DFT results

ottemannite tin sesquisulfide, -0.5% biaxial strain in the (001) plane | LDA | energy relative to the unstrained cell: 0.270 meV/atom | mean in-plane stress, positive in tension: -0.398 GPa
strontium calcium gold antimonide SrCaAuSb in F-43m, No. 216, +1.5% uniaxial strain along [100], other dimensions held | r2SCAN+rVV10 | energy relative to the unstrained cell: 1.373 meV/atom | uniaxial stress, positive in tension: 1.099 GPa
yttrium bismuth oxide Y2BiO2 in I4/mmm, No. 139, +2.4% biaxial strain in the (100) plane | r2SCAN+SOC (remark: doubtful) | energy relative to the unstrained cell: 6.325 meV/atom
bismuth molybdenum nitride BiMoN3 in Cmcm, No. 63, -1% biaxial strain in the (001) plane | PBEsol | energy relative to the unstrained cell: 2.307 meV/atom | mean in-plane stress, positive in tension: -2.709 GPa
InGa3Sb3As in Pmm2, -0.75% uniaxial strain along [100] | r²SCAN | energy relative to the unstrained cell: 0.416 meV/atom | uniaxial stress, positive in tension: -0.625 GPa
Na2AgCl3 in Immm, +2% biaxial strain in the (001) plane | r²SCAN | energy relative to the unstrained cell: 2.763 meV/atom | mean in-plane stress, positive in tension: 1.004 GPa
beta-cristobalite silicon dioxide in I-42d, No. 122, +1.5% biaxial strain in the (110) plane | MACE-MPA-0 (machine-learned potential) | energy relative to the unstrained cell: 1.880 meV/atom | mean in-plane stress, positive in tension: 1.286 GPa
cesium cadmium thallium chloride CsCdTlCl6 in P312, No. 149, +1.5% biaxial strain in the (0001) plane, other dimensions held | rev-vdW-DF2 | energy relative to the unstrained cell: 2.386 meV/atom | mean in-plane stress, positive in tension: 0.682 GPa
Ba5SSe4 in Immm, +0.8% uniaxial strain along [010] | PBEsol | energy relative to the unstrained cell: 0.604 meV/atom | uniaxial stress, positive in tension: 0.691 GPa
tin(IV) sulfide (SnS2) in R-3m, No. 166, +1.6% biaxial strain in the (0001) plane, other dimensions held | rVV10 | energy relative to the unstrained cell: 5.352 meV/atom | mean in-plane stress, positive in tension: 2.187 GPa
Al5P2As3 in I-4m2, No. 119, +2% biaxial strain in the (110) plane | GFN1-xTB (tight binding) | energy relative to the unstrained cell: 4.400 meV/atom | mean in-plane stress, positive in tension: 1.589 GPa
cubic perovskite CsCaBr3 in Pm-3m, -0.5% uniaxial strain along [001] | r2SCAN+D3(BJ) | energy relative to the unstrained cell: 0.170 meV/atom | uniaxial stress, positive in tension: -0.258 GPa
MgZn2S2Se in I-4m2, +2.25% shear strain between [110] and [001] | PBEsol | energy relative to the unstrained cell: 1.208 meV/atom | shear stress: 0.801 GPa
Al3B3As4Sb2 in P3m1, No. 156, +1.5% biaxial strain in the (0001) plane | SG4 (remark: doubtful: the k-mesh, or the interpolation on it, may be too coarse) | energy relative to the unstrained cell: 4.138 meV/atom | mean in-plane stress, positive in tension: 1.997 GPa
B3N2P in Imm2, No. 44, +3.6% biaxial strain in the (100) plane, other dimensions held | GFN1-xTB (tight binding) | energy relative to the unstrained cell: 42.95 meV/atom | mean in-plane stress, positive in tension: 22.69 GPa
L12 TaCo3 in Pm-3m, +2.4% biaxial strain in the (111) plane, other dimensions held | PET-MAD-S 1.6 (machine-learned potential) | energy relative to the unstrained cell: 23.59 meV/atom | mean in-plane stress, positive in tension: 12.76 GPa
Cu6SnWSe4S4 in Imm2, No. 44, +0.8% biaxial strain in the (010) plane | r²SCAN | energy relative to the unstrained cell: 0.821 meV/atom | mean in-plane stress, positive in tension: 0.779 GPa
rock-salt titanium monocarbide in Fm-3m, No. 225, +2% uniaxial strain along [111], other dimensions held | PET-MAD-S 1.6 (machine-learned potential) | energy relative to the unstrained cell: 5.877 meV/atom | uniaxial stress, positive in tension: 9.247 GPa
CsRb2MgBr5 in Immm, +1.5% biaxial strain in the (100) plane | mBEEF | energy relative to the unstrained cell: 1.524 meV/atom | mean in-plane stress, positive in tension: 0.504 GPa
In2NP in P3m1, No. 156, -1.5% biaxial strain in the (0001) plane | HSE06 | energy relative to the unstrained cell: 4.780 meV/atom | mean in-plane stress, positive in tension: -2.551 GPa
calcium sulphide (CaS) in P6_3/mmc, No. 194, -0.5% uniaxial strain along [11-20] | BEEF-vdW | energy relative to the unstrained cell: 0.191 meV/atom | uniaxial stress, positive in tension: -0.436 GPa
NiAs-type MgTe in P63/mmc, +3% biaxial strain in the (11-20) plane | r²SCAN | energy relative to the unstrained cell: 13.42 meV/atom | mean in-plane stress, positive in tension: 2.622 GPa
rubidium potassium sodium bromide RbK2NaBr4 in P2/m, No. 10, +3% biaxial strain in the (001) plane | PBEsol | energy relative to the unstrained cell: 3.943 meV/atom | mean in-plane stress, positive in tension: 0.598 GPa
Sc4PSe3 in Pm-3m, No. 221, +1% biaxial strain in the (111) plane | PET-OMAD-S (machine-learned potential) | energy relative to the unstrained cell: 1.549 meV/atom | mean in-plane stress, positive in tension: 1.298 GPa
MgZn4Se3Te2 in R3m, No. 160, +1% biaxial strain in the (0001) plane | r²SCAN | energy relative to the unstrained cell: 1.689 meV/atom | mean in-plane stress, positive in tension: 1.026 GPa
D022 tantalum trialuminide, -0.5% biaxial strain in the (100) plane | PET-OMat-S (machine-learned potential) | energy relative to the unstrained cell: 0.566 meV/atom | mean in-plane stress, positive in tension: -1.162 GPa
Al6P5As in C222, No. 21, +2.4% uniaxial strain along [010] | GFN1-xTB (tight binding) | energy relative to the unstrained cell: 2.557 meV/atom | uniaxial stress, positive in tension: 1.629 GPa
Al2PAsO8 in Cmmm, No. 65, +1.2% shear strain between [001] and [100] | PET-MAD-S 1.6 (machine-learned potential) | energy relative to the unstrained cell: 0.912 meV/atom | shear stress: 2.916 GPa
SrCuSeF in P4/nmm, +2% uniaxial strain along [110] | WC | energy relative to the unstrained cell: 1.460 meV/atom | uniaxial stress, positive in tension: 1.280 GPa
silver tin lead bromide Ag2SnPbBr6 in Cm, No. 8, -1% biaxial strain in the (001) plane | r²SCAN | energy relative to the unstrained cell: 0.454 meV/atom | mean in-plane stress, positive in tension: -0.204 GPa
CaMg2CdO4 in Cmmm, +3% biaxial strain in the (001) plane, other dimensions held | PBEsol | energy relative to the unstrained cell: 19.95 meV/atom | mean in-plane stress, positive in tension: 8.604 GPa
BaHBrCl in Pm, +0.5% biaxial strain in the (001) plane | PBEsol | energy relative to the unstrained cell: 0.183 meV/atom | mean in-plane stress, positive in tension: 0.231 GPa